First-principles data

Formula & Symmetry & Method & Isotropic Eliashberg Tc [K] \\
\hline
TcSi & Pm-3m & isotropic Eliashberg theory in PBEsol & 7.9 \\